## Cd1 Sb4 Te1 Tl4 in R3m
GGA-PBEsol results
ΔE_f: 0.08 eV atom⁻¹

## In3Ga2N4As in R3m
GGA-PBEsol results
ΔE_f: -0.07 eV atom⁻¹

## As1 N1 O1 Th2 in P3m1
LAK results
remark: doubtful: it includes the strain energy of another functional's geometry
ΔE_f: -2.58 eV atom⁻¹

## Sc2SiSe in R-3m
r²SCAN results
ΔE_f: -1.34 eV atom⁻¹

## Al1 Cu1 Sn1 in F-43m
PET-OMat-S (machine-learned potential) results
ΔE_f: -0.05 eV atom⁻¹

## As4 Ca4 Hg1 Zn3 in P1
SOGGA11 results
ΔE_f: -0.84 eV atom⁻¹

## Al1 B2 In1 P4 in Pmm2
HSE results
remark: doubtful: it includes the strain energy of another functional's geometry
ΔE_f: -0.15 eV atom⁻¹

## Au1 Ba1 Ga2 Zn1 in I-4m2
GGA-PBEsol results
ΔE_f: -0.45 eV atom⁻¹

## Pt3 Si2 in R-3m
HSE results
ΔE_f: -0.54 eV atom⁻¹

## Ag3 La1 Si2 in Cmmm
LAK results
remark: doubtful: it includes the strain energy of another functional's geometry
ΔE_f: -0.01 eV atom⁻¹

## As1 Ca4 Cs1 P2 in P4/mmm
r²SCAN+D3(BJ) results
ΔE_f: -1.09 eV atom⁻¹

## Ge1 O6 Ti1 Zn2 in R3
rev-vdW-DF2 results
ΔE_f: -2.13 eV atom⁻¹